According to DFT (PBEsol), a Co substitutional on Fe (CoFe) (next to 8 Fe and 4 Ni) in intermetallic MnFe₆Pt₂Ni (P4mm) (dopant: Co, 16.7%) has a density of states within about 0.4 eV of the Fermi level of 1.072 states/eV per atom, a spin polarisation near the Fermi level of -26.99 %, a net spin moment of the cell of 15.08 μB and a largest spin moment on one atom of 2.878 μB.
At the optB86b-vdW level, the strontium rhodium phosphide SrRh₅P₂ (Immm) shows a density of states within about 0.4 eV of the Fermi level of 0.604 states/eV per atom.
At the optB88-vdW level, a Nb substitutional on Zr (NbZr) in HfZrAsP (P6₃mc) (1 out of 8) shows a density of states within about 0.4 eV of the Fermi level of 0.282 states/eV per atom.
According to DFT (PBEsol), tantalum digermanide (P6₂22) has a density of states within about 0.4 eV of the Fermi level of 0.322 states/eV per atom.
According to r²SCAN+rVV10, an Au substitutional on Cu (AuCu) (site 2 of 3) in intermetallic AgCu₅ (Cmmm) (1 out of 30) has a density of states within about 0.4 eV of the Fermi level of 0.281 states/eV per atom.
According to DFT (PBEsol), Cu substituting for Mn in MnCo2Sn (Fm-3m) (1 in 8) has a density of states within about 0.4 eV of the Fermi level of 0.581 states/eV per atom, a spin polarisation near the Fermi level of 20.37 %, a net spin moment of the cell of 35.91 μB and a largest spin moment on one atom of 3.138 μB.
At the GAM level, intermetallic Ca₂Ir₄Ga₃Al (P4̄m2) shows a density of states within about 0.4 eV of the Fermi level of 0.410 states/eV per atom.
According to r²SCAN+SOC, a P substitutional on Sb (PSb) in zirconium tantalum antimonide Zr₅TaSb₂ (C2/c) (1 out of 8) has a density of states within about 0.4 eV of the Fermi level of 0.764 states/eV per atom.
According to r2SCAN meta-GGA, SmC₃O₆H₃ (R3m) has a density of states within about 0.4 eV of the Fermi level of 0.265 states/eV per atom, a spin polarisation near the Fermi level of 99.77 % and a largest spin moment on one atom of 4.856 μB.
At the MS1 level, Ti5MoC4Si2 (P3m1) shows a density of states within about 0.4 eV of the Fermi level of 0.298 states/eV per atom.
At the DFT (PBEsol) level, MgScPd5Pt (I212121) shows a density of states within about 0.4 eV of the Fermi level of 0.832 states/eV per atom and an energy of mixing from MgScPd6 and MgScPt6 in the P4/mmm structure of -2.182 meV/atom.
At the TM level, the strontium calcium indium nitride Sr₂CaInN (P4/mmm) shows a density of states within about 0.4 eV of the Fermi level of 0.855 states/eV per atom.